{"formula": "(0001) rhombohedral Ba3Ho4O9 surface", "sg": "R32", "case": "outermost layer Ho, subsurface 3 O", "xc": "r2SCAN meta-GGA", "shift of the outer Ho atoms toward the vacuum, relative to the slab midplane [angstrom]": -0.37}
{"formula": "(110) orthorhombic BaNiO2 surface", "sg": "Cmcm", "case": "outermost layer Ba, subsurface O", "xc": "r²SCAN+U", "shift of the outer Ba atoms toward the vacuum, relative to the slab midplane [angstrom]": -0.19}
{"formula": "(101) tetragonal Sr2AlMoO6 surface", "sg": "I4/mmm", "case": "outermost layer a half-occupied layer of Al, subsurface SrO3", "xc": "r²SCAN+U", "shift of the outer Al atoms toward the vacuum, relative to the slab midplane [angstrom]": -0.29}
{"formula": "(010) orthorhombic SrSn4 surface", "sg": "Cmcm", "case": "outermost layer a half-occupied layer of Sn, subsurface Sn", "xc": "r2SCAN meta-GGA", "shift of the outer Sn atoms toward the vacuum, relative to the slab midplane [angstrom]": -0.34}
{"formula": "(110) tetragonal Cs3CoBr5 surface", "sg": "I4/mcm", "case": "outermost layer a half-occupied layer of Cs2Br2, subsurface Cs", "xc": "r²SCAN+U+rVV10", "shift of the outer Cs atoms toward the vacuum, relative to the slab midplane [angstrom]": -0.30, "shift of the outer Br atoms toward the vacuum, relative to the slab midplane [angstrom]": 0.12}
{"formula": "(111) A15 Nb3Pt surface", "case": "outermost layer a half-occupied layer of Pt, subsurface 3 Nb", "xc": "r2SCAN meta-GGA", "shift of the outer Pt atoms toward the vacuum, relative to the slab midplane [angstrom]": -0.39}
{"formula": "(101) tetragonal Gd2BiO2 surface", "sg": "I4/mmm", "case": "outermost layer a half-occupied layer of Bi, subsurface O", "xc": "r2SCAN meta-GGA", "shift of the outer Bi atoms toward the vacuum, relative to the slab midplane [angstrom]": -0.72}
{"formula": "Ta2VO6", "sg": "P42/mnm", "case": "(001) surface, ending in half a plane of VO2 over TaO2", "xc": "r²SCAN+U", "shift of the outer V atoms toward the vacuum, relative to the slab midplane [angstrom]": 0.12, "shift of the outer O atoms toward the vacuum, relative to the slab midplane [angstrom]": 0.09}
{"formula": "(001) stannite-type Cu2CoSiS4 surface", "case": "outermost layer a half-occupied layer of Cu, subsurface 2 S", "xc": "r2SCAN meta-GGA", "shift of the outer Cu atoms toward the vacuum, relative to the slab midplane [angstrom]": -1.04}
{"formula": "Na2Mg2FeH8", "sg": "Pbam", "case": "(110) surface, ending in H over 2 Na", "xc": "r2SCAN meta-GGA", "shift of the outer H atoms toward the vacuum, relative to the slab midplane [angstrom]": -0.04}
{"formula": "(101) orthorhombic YMnSe3 surface", "sg": "Pnma", "case": "outermost layer Se, subsurface Y", "xc": "r2SCAN meta-GGA", "shift of the outer Se atoms toward the vacuum, relative to the slab midplane [angstrom]": 0.24}
{"formula": "(11-20) rhombohedral Ba3GdInS6 surface", "sg": "R-3c", "case": "outermost layer 2 Ba, subsurface 2 S", "xc": "r²SCAN+rVV10", "shift of the outer Ba atoms toward the vacuum, relative to the slab midplane [angstrom]": -0.32}
{"formula": "(10-11) rhombohedral Cu2Cr3TaS8 surface", "sg": "R-3m", "case": "outermost layer a half-occupied layer of Cr, subsurface Cu", "xc": "r2SCAN meta-GGA", "shift of the outer Cr atoms toward the vacuum, relative to the slab midplane [angstrom]": -0.37}
{"formula": "(001) monoclinic La3RuSi3 surface", "sg": "C2/m", "case": "outermost layer LaSi, subsurface La", "xc": "r2SCAN meta-GGA", "shift of the outer La atoms toward the vacuum, relative to the slab midplane [angstrom]": 0.06, "shift of the outer Si atoms toward the vacuum, relative to the slab midplane [angstrom]": -0.16}
{"formula": "(001) monoclinic K2SmP2S7 surface", "sg": "C2", "case": "outermost layer K, subsurface S", "xc": "r²SCAN+rVV10", "shift of the outer K atoms toward the vacuum, relative to the slab midplane [angstrom]": -0.01}
{"formula": "(110) triclinic Ti4GeSi7 surface", "sg": "P-1", "case": "outermost layer Ge (out of TiGe), subsurface Ti (out of TiGe) and Si", "xc": "r2SCAN meta-GGA", "shift of the outer Ge atoms toward the vacuum, relative to the slab midplane [angstrom]": 0.07}
{"formula": "Ba2IrPtIn4", "sg": "Amm2", "case": "(010) surface, ending in Ba2IrPtIn4 over Ba2IrPtIn4", "xc": "r2SCAN meta-GGA", "shift of the outer Ir atoms toward the vacuum, relative to the slab midplane [angstrom]": -0.32, "shift of the outer Pt atoms toward the vacuum, relative to the slab midplane [angstrom]": -0.26}
{"formula": "(001) triclinic SrBi2B4O10 surface", "sg": "P-1", "case": "outermost layer O, subsurface O and BiO", "xc": "r2SCAN meta-GGA", "shift of the outer O atoms toward the vacuum, relative to the slab midplane [angstrom]": -0.41}
{"formula": "(10-10) C40 tantalum disilicide surface", "case": "outermost layer a half-occupied layer of Ta, subsurface 2 Si", "xc": "r2SCAN meta-GGA", "shift of the outer Ta atoms toward the vacuum, relative to the slab midplane [angstrom]": -0.30}
{"formula": "SrMnF6", "sg": "R-3", "case": "(0001) surface, ending in half a plane of Sr over 3 F", "xc": "r²SCAN+U", "shift of the outer Sr atoms toward the vacuum, relative to the slab midplane [angstrom]": -1.61}
{"formula": "(10-1) monoclinic NaGaH3BP2O10 surface", "sg": "C2/c", "case": "outermost layer a half-occupied layer of O, subsurface P, HO, O, a half-occupied layer of O and O", "xc": "r2SCAN meta-GGA", "shift of the outer O atoms toward the vacuum, relative to the slab midplane [angstrom]": 0.08}
{"formula": "Sn(SeO3)2", "sg": "P21/c", "case": "(001) surface, ending in SeO over O and O", "xc": "r2SCAN meta-GGA", "shift of the outer O atoms toward the vacuum, relative to the slab midplane [angstrom]": -0.26, "shift of the outer Se atoms toward the vacuum, relative to the slab midplane [angstrom]": 0.04}
{"formula": "(10-1) monoclinic CaY2Se2S2 surface", "sg": "P2/m", "case": "outermost layer a half-occupied layer of YS2, subsurface Se", "xc": "r²SCAN+rVV10", "shift of the outer S atoms toward the vacuum, relative to the slab midplane [angstrom]": -0.03, "shift of the outer Y atoms toward the vacuum, relative to the slab midplane [angstrom]": -0.04}
{"formula": "(221) orthorhombic Fe5Ga3 surface", "sg": "Cmmm", "case": "outermost layer Fe5Ga3, subsurface Fe5Ga3", "xc": "r2SCAN meta-GGA", "shift of the outer Ga atoms toward the vacuum, relative to the slab midplane [angstrom]": 0.25, "shift of the outer Fe atoms toward the vacuum, relative to the slab midplane [angstrom]": -0.11}